Computed values

r2SCAN gives Ti3Cu2AgS8 (R-3m) an E_f of -1.06 eV atom⁻¹.

AM05 predicts that Ca2SnSe4 (Cmmm) (remark: doubtful: it includes the strain energy of another functional's geometry) has an E_f of -1.27 eV atom⁻¹.

r2SCAN predicts that MgPb3SnTe5 (R3m, No. 160) (R3m order with 21% unlike pairs) has an E_f of -0.54 eV atom⁻¹.

rev-vdW-DF2 gives HfSeTe (C2, No. 5) (remark: doubtful: it relaxed to a cell whose proportions differ from the given one's by over 8%) an E_f of -0.89 eV atom⁻¹.

optB88-vdW gives Sb3Se4 (P63/m) (remark: doubtful: it includes the strain energy of another functional's geometry) an E_f of -0.09 eV atom⁻¹.

r2SCAN predicts that Pb3Cd3SSe5 (P3m1, No. 156) has an E_f of -0.66 eV atom⁻¹.

PBEsol predicts that Cu3Cd2AsO6 (C2/m, No. 12) has an E_f of -0.90 eV atom⁻¹.

rMS-RPBEl gives TiTa2Mo (Fm-3m, No. 225) an E_f of -0.03 eV atom⁻¹.

MACE-MPA-0 (machine-learned potential) gives La2Pd3ZnSb4 (P-4m2) an E_f of -0.79 eV atom⁻¹.

r2SCAN predicts that NiPt2Cu5 (Pmmm, No. 47) has an E_f of -0.08 eV atom⁻¹.

HSE06 predicts that Zr4GeCdC2 (P-6m2, No. 187) (remark: doubtful: it includes the strain energy of another functional's geometry) has an E_f of -0.81 eV atom⁻¹.

PET-MAD-S 1.6 (machine-learned potential) predicts that Hg6S3SeTe2 (Cm) has an E_f of -0.20 eV atom⁻¹.